## AlCOSc (P63mc), hole transport
r2SCAN with spin–orbit coupling results
Seebeck coefficient at 900 K (doping 1e+18 per cm³): 720 μV/K
Seebeck coefficient at 900 K (doping 1e+19 per cm³): 523 μV/K
Seebeck coefficient at 900 K (doping 1e+20 per cm³): 327 μV/K
Seebeck coefficient at 900 K (doping 1e+21 per cm³): 144 μV/K

## BaMgP2Sr (Cmc21)
r²SCAN results
refractive indices for light polarised (along a): 2.689
refractive indices for light polarised (along b): 2.670
refractive indices for light polarised (along c): 2.699